Calculated properties

r2SCAN gives a C_O-C_O pair in bixbyite In2O3 [#206] (q = +2) an avg. Bader charge (2 O sites, 3.6 Å from defect center) of -1.27 e, an avg. Bader charge (2 In sites, 3.8 Å from defect center) of 1.89 e and an avg. Bader charge (2 O sites, 3.9 Å from defect center) of -1.27 e.

RPBE//rev-vdW-DF2 gives the reaction Al(Me-amd)* → Al* + Me-amd* on Al-terminated RuAl(100) (Me-amd: N,N'-dimethylacetamidinate) an Ea from the adsorbed reactant of 0.02 eV.